DFT results

1. Br₆Cl₂HfZr (P1): PBE+D3(BJ) mean nearest-neighbour distance of Br 2.557 Å
2. zirconium tetrabromide (ZrBr₄) (P2/c): PBE+D3(BJ) mean nearest-neighbour distance of Br 2.568 Å
3. Rb2TeBr3Cl3 (Fmm2): LDA mean nearest-neighbour distance of Br 2.673 Å
4. Br₃Cl₅Ti₂ (P1): PBE+D3(BJ) mean nearest-neighbour distance of Br 2.398 Å
5. Au₂Br₃Cs₂I₃ (Fmm2): GGA-PBE (remark: doubtful) mean nearest-neighbour distance of Br 2.497 Å, mean nearest-neighbour distance of I 2.713 Å